1. Nb3WO6 [P1], neutral O vacancy (site 1 of 2), 30-atom cell: HSE06 (remark: doubtful: the cells may differ in a second way, such as a distortion that only some of them made, so their differences needn't come from the stated change) electronic DOS in a window of about ±0.4 eV centered on the Fermi energy 0.254 states/eV per atom
2. ordered InTe₀.₅Se₀.₅ [R3̄m]: PBEsol+D3(BJ) electronic DOS in a window of about ±0.4 eV centered on the Fermi energy 0.483 states/eV per atom
3. rock-salt TaC [Fm3̄m], Fe_Ta defect, 1 of 16 replaced: HSE06 electronic DOS in a window of about ±0.4 eV centered on the Fermi energy 0.284 states/eV per atom, spin polarisation in the vicinity of the Fermi level 0.36 %, maximum local spin moment 3.711 μ_B
4. Sc3Hf4Zr4 [Immm]: HSE06 electronic DOS in a window of about ±0.4 eV centered on the Fermi energy 0.996 states/eV per atom
5. Sr2Pt3AgGe4 [C222], In substituting for Ge (site 3 of 3), 1 in 12: MS1 electronic DOS in a window of about ±0.4 eV centered on the Fermi energy 0.436 states/eV per atom
6. Ti₃Ta₂Al₂C₃ [R3̄m], neutral Al_Ti defect (6-fold site), calculated in a cell of 40 atoms: r2SCAN electronic DOS in a window of about ±0.4 eV centered on the Fermi energy 0.287 states/eV per atom
7. Fe₄Co₄Ni₅ [I4/m]: PBEsol electronic DOS in a window of about ±0.4 eV centered on the Fermi energy 0.947 states/eV per atom, spin polarisation in the vicinity of the Fermi level -53.16 %, maximum local spin moment 2.678 μ_B
8. ordered In₀.₇₅Ga₀.₂₅P₀.₅Sb₀.₅ [R3m]: LDA electronic DOS in a window of about ±0.4 eV centered on the Fermi energy 0.050 states/eV per atom
9. Ti₂Ru₃Ir₃Al₄ [Imm2]: HSE06 electronic DOS in a window of about ±0.4 eV centered on the Fermi energy 0.176 states/eV per atom
10. C15 TiCr₂, Be_Cr defect, 1 of 16 replaced: r²SCAN+rVV10 electronic DOS in a window of about ±0.4 eV centered on the Fermi energy 0.765 states/eV per atom
11. MoVSe₄ [P6̄m2], neutral v_Mo defect, calculated in a cell of 24 atoms: LDA electronic DOS in a window of about ±0.4 eV centered on the Fermi energy 0.621 states/eV per atom, spin polarisation in the vicinity of the Fermi level -7.78 %, total spin magnetic moment of the cell 3.534 μ_B, maximum local spin moment 1.105 μ_B
12. Ba₃MgO [Pm3̄m], Li_Mg defect, 1 of 8 replaced: HSE06 electronic DOS in a window of about ±0.4 eV centered on the Fermi energy 0.744 states/eV per atom
13. Sr₅Ca₂ [C2/m]: PBEsol electronic DOS in a window of about ±0.4 eV centered on the Fermi energy 1.328 states/eV per atom
14. BaPt2Zn2 [I4/mmm]: TM electronic DOS in a window of about ±0.4 eV centered on the Fermi energy 0.375 states/eV per atom
15. BaAlGe [P6₃/mmc], Rb_Ba defect (site 1 of 2), 1 of 16 replaced: HSE06 electronic DOS in a window of about ±0.4 eV centered on the Fermi energy 0.393 states/eV per atom
16. V4Cr3Ru [Pmmm], neutral V vacancy (next to 4 Cr and 4 Ru), 32-atom cell: PBEsol electronic DOS in a window of about ±0.4 eV centered on the Fermi energy 0.845 states/eV per atom